compound & space group & case & method & remark & result \\
\hline
Mn2Fe4Ni & R-3m & - & PET-OMat-S (machine-learned potential) & - & volume per atom 10.6 Å³/atom \\
HfTi$_{2}$C$_{2}$ & R$\bar{3}$m & (11$\bar{2}$0)-oriented surface, 6.3 Å thick & r2SCAN & - & calculated E$_{g}$ 0.00 eV \\
TaSnS2Se2 & P-3m1 & Sb substituting for S, 1 in 8 & HSE06+D3(BJ) & doubtful: it includes the strain energy of another functional's geometry & substitutional energy 2.42 eV \\
AgGaP2S6 & C2 & sheet, 1 layer & r2SCAN & - & calculated E$_{g}$ 1.79 eV \\
Ge$_{3}$Si$_{2}$ & I4$_{1}$/amd & neutral germanium interstitial (Ge$_{\mathrm{i}}$), supercell of 30 atoms, under germanium-rich conditions & rMS-RPBEl & doubtful: it includes the strain energy of another functional's geometry & ΔE$_{f}$ 3.62 eV \\
Ti$_{3}$NbAl$_{2}$N$_{2}$ & P3m1 & manganese replacing titanium (Mn$_{\mathrm{Ti}}$) (site 1 of 3), sublattice concentration 1/12 & N12 & - & mean density of states in a window of roughly ±0.4 eV centred on E$_{F}$ 0.498 states/eV per atom; degree of spin polarisation around E$_{F}$ 2.70 %; maximum site-projected spin moment 2.361 μB \\
Zr4Te3Se & Pm & - & SevenNet-0 (machine-learned potential) & - & volume per atom 24.1 Å³/atom \\
InAl5 & P4/mmm & Si substituting for Al (site 1 of 3), 1 in 20 & LDA & - & mean density of states in a window of roughly ±0.4 eV centred on E$_{F}$ 0.406 states/eV per atom \\